Calculated properties

r2SCAN molecular dynamics run on I-substituted H:Si(100)-(2×1) (5.1 I/nm² replacing H, originally one H per dimer atom), recoil ejection of I from the surface, single recoil event of 4.136 eV, outermost I knocked outward at 0° to the surface normal, 1 I-Si bond to the substrate, 1.18 nm² supercell at 0 K finished: gain in potential energy (at 22.79 fs) = 0.66 eV, gain in potential energy (at 44.79 fs) = 1.40 eV, gain in potential energy (at 73.39 fs) = 2.33 eV, gain in potential energy (at 112.99 fs) = 3.15 eV, gain in potential energy (at 165.79 fs) = 2.97 eV